At the RPBE ΔSCF on r²SCAN+rVV10 geometries level, a surface Si atom (bonded to 3 Co and Si, and to I and Ti of the adsorbate; level with the adsorbate-free surface's top heavy atom) beside intact adsorbed TiI4 on CoSi₂(111) (bare, Si-Co-Si termination) (coverage 0.91 per nm²) (remark: its lab check passed, but had no case like this; partly dissociated, with a bond stretched by over 18%; at best metastable, as a reacted form is lower) shows a Si 2p3/2 core-level binding energy (CLBE, Fermi-level reference, aligned to one measured peak) of 99.29 eV and a Si 2p3/2 chemical shift referenced to the substrate's own Si 2p3/2 line of -0.21 eV. At the r²SCAN+rVV10//rev-vdW-DF2 level, an adlayer of Me-amd on Al/Cu-terminated θ-CuAl2(101) (1.88 nm² cell, Me-amd: N,N'-dimethylacetamidinate) (remark: not checked against measurements; the surface itself rearranges; may be far too high, as forms that rebuild the surface were set aside) shows a mean energy of formation per adspecies at a surface density of 4.8 nm⁻², relative to CH₄(g), NH₃(g) and H₂(g) of 4.67 eV. At the PBEsol (partly with r²SCAN force constants) + T-matrix and Boltzmann transport level, a Sb dopant on a Se site (SbSe) in sphalerite ZnSe (charge -1, no free-carrier scattering) (remark: the same calculation in r2SCAN missed its lab check on dopants that give free carriers; the defect's scattering is probably a little low; the change in the bonds probably reaches beyond the atoms calculated) shows a κL at 300 K with 1 × 10¹⁷ defects/cm³ of 18.2 W m⁻¹ K⁻¹, a kL (300 K, defect conc. 1e18 cm⁻³) of 18.1 W m⁻¹ K⁻¹, a lattice thermal conductivity κl (300 K, 1e19 defects/cm³) of 17.8 W m⁻¹ K⁻¹, a lattice thermal conductivity κL (300 K, 1e20 defects/cm³) of 15.6 W m⁻¹ K⁻¹ and a lattice thermal conductivity at 300 K for a defect concentration of 1 × 10²¹ cm⁻³ of 9.66 W m⁻¹ K⁻¹. According to HSE06 on r²SCAN geometries, an O atom (bonded to 1 Ga and 2 Zn; 2.77 Å from the defect) at an O vacancy (charge +2; the missing O was bonded to 2 Ga and 2 Zn; nearest metals Zn at 2.1 Å, Ga at 2.5 Å, Ga at 2.6 Å, Ga at 2.6 Å and Zn at 2.7 Å) in gallium zinc oxide (amorphous, 1 Ga per 2 Zn) (remark: such values missed their lab check; a learned potential made the glass) has a ¹⁷O NMR quadrupolar coupling parameter C_Q of 3.38 MHz. At the RPBE+D4 level, W at the coincidence interface of Ir(111) with two sheets of graphene (one solute atom per 0.83 nm², matched at 13:16 surface cells, rotated by 13.9°, graphene strained by -0.5% and -0.5%) (remark: the same calculation in r2SCAN missed its lab check; an idealized interface, with no sites tried inside the graphene) shows a Rice-Wang strengthening energy η per solute atom (η < 0 for embrittlement, solute on the graphene side after separation) of 9.47 eV. According to DFT-PBEsol, a Janus monolayer of SnS-type PbSnS₂ with the SnS half above and the PbS half below (relaxed from a polar start) (remark: not checked against measurements) has a lattice period along the armchair axis of 4.142 Å, a zigzag lattice constant of 4.108 Å, a thickness measured from the bottom atomic plane to the top atomic plane of 2.81 Å, an off-centre shift of the cations in the armchair direction of 0.120 Å, a 2D polarisation P∥ parallel to the layer of 108 pC/m and an electric potential of the vacuum above relative to the vacuum below of -0.690 V. According to DFT-r2SCAN, the F-S pair (Fᵢ–S_C) in 4H-SiC (No. 186) (in its lowest form at each charge) (remark: not checked against measurements) has a defect relaxation volume in charge state +1 at EF = E_VBM of 17.7 Å3, a relaxation volume at charge +1, Fermi level at the bottom of the conduction band of 18.1 Å3, a gradient of formation energy against tensile biaxial strain, (001) plane, charge +1, p-type limit (EF at VBM) of -476 meV/%, a strain derivative of the defect formation energy for uniaxial stress along [100] (tensile strain positive), charge state +1, EF at the VBM, minimum over defect orientations of -191 meV/% and an upper limit over orientations of the formation energy vs. tensile strain slope, uniaxial stress along [100], charge +1, Fermi energy at the valence band edge of -189 meV/%. According to HSE06+D3(BJ)//r²SCAN+rVV10, the Au_n cluster (n = 6) on silylated α-cristobalite SiO₂(101) (OSiMe3 coverage 2.4 nm⁻², OH coverage 2.4 nm⁻²) (unreacted with the surface) (remark: the same calculation in r2SCAN+rVV10 missed its lab check; may include a change of the surface itself; an atom lies within the surface; the flat form may be barely stable, or a saddle; the flat form isn't level) has an E_upright/heaped − E_flat of -0.52 eV. At the DFT-PBEsol level, indium at the Σ5 (210)[001] symmetric tilt grain boundary in fcc rhodium (one solute atom per 0.81 nm²) (remark: only its sign in r2SCAN was checked against measurements) shows a Rice-Wang change in cleavage work per impurity atom (negative when embrittling), impurity at its minimum-energy site on either cleaved surface of -1.08 eV. According to r²SCAN+rVV10, polar orthorhombic (Pca21) Hf0.5Zr0.5O2 with Y on 12.5% of the cation sites and Mo on 6.25% of the cation sites (stress-free, one quasi-random Hf13Zr13Y4Mo2O64 cell, uniform polarization reversal with the polar and spacer layers swapping roles) (remark: not checked against measurements) has a switching barrier Eb of 25.8 meV per formula unit, a total energy change on polarization reversal with the dopant configuration frozen of 6.2 meV per formula unit and a Psp (half the switching charge along c) of 46.6 μC/cm2. According to HSE06 on r²SCAN geometries, an In atom (neighbours O at 2.12, 2.13 and 2.20 Å; H at 1.93 Å; nearest metal Ga at 2.85 Å; 1.93 Å from the defect) at an O vacancy holding one H (charge 0; as H on metal; the missing O was bonded to 2 In, 1 Ga and 1 Zn; nearest metals In at 2.0 Å, Zn at 2.2 Å, Ga at 2.4 Å, In at 2.9 Å and Ga at 3.5 Å) in a-InGaZnO (In:Ga:Zn = 2:3:1) (remark: a learned potential made the glass; it may ionize in a larger cell; this form is never the stable one in HSE06) has a Ns↑ − Ns↓ in the atom's PAW sphere of 0.030 electrons, a p-orbital spin population in the atom's PAW sphere of 0.055 electrons and a l = 2 spin population in the atom's PAW augmentation sphere of 0.016 electrons. At the transition-state theory on ωB97M-V//PBE0-D3(BJ) level, the gas-phase reaction Rh(Me-amd)3 + NH3 → Rh(NH2)(Me-amd)2 + HMe-amd (Me-amd: N,N'-dimethylacetamidinato) (remark: not checked against measurements; the saddle lies below the separated products; the reactants first form a complex; the barrier from the reactants' complex may be much higher) shows a log10 of the pseudo-first-order rate coefficient (s⁻¹) at 300 °C under 100 Pa of the co-reactant of -2.1 and a log10 of the pseudo-first-order rate coefficient (s⁻¹) at 400 °C under 100 Pa of the co-reactant of -0.3.